DFT results

PET-MAD-S 1.6 (machine-learned potential) gives ordered ZnGe0.5Si0.5N2 (space group Pc, #7) (under uniaxial strain of -2.4% in the [001] direction) an E_strain of 5.852 meV atom⁻¹ and a uniaxial tensile stress (negative in compression) of -7.113 GPa.
PBE+U gives BaNiP2O7 (space group P-1) an enthalpy of formation of -2.76 eV per atom.
RPBE predicts that TiCoGe (space group P-62m, #189) (+1.5% isotropic strain within the (0001) plane) (remark: doubtful: the average over energy may be far from the value at the Fermi level itself, and can even change the other way) has a DOS within ~0.2 eV of E_F of 0.821 states/eV per atom and a spin polarisation in the vicinity of the Fermi level of 12.32 %.
In the lab, Mn3Ga (I4/mmm) shows a saturation moment per atom of 0.26 μB (D022). revPBE predicts that D022 Mn3Ga has a net spin moment of 0.40 μB/atom.